formula & system & theory & remark & ΔE$_{rxn}$ (separated reactants → adsorbed products) [eV] \\
\hline
hydroxyl-covered ($\bar{1}$11) face of monoclinic-phase HfO$_{2}$ with 2.3 singly coordinated and 2.3 bridging OH species per nm² & reaction MoO2Cl2 → MoO2Cl* + Cl* at a full inhibitor layer of butanethiol (bound by BuSH + OH* → C4H9S* + H2O; 3.8 per nm²), less one molecule per cell,, 1.31 nm² supercell & r2SCAN+rVV10 & not checked against measurements; in the adsorbed product the ligand only bridges to the surface & -1.90 \\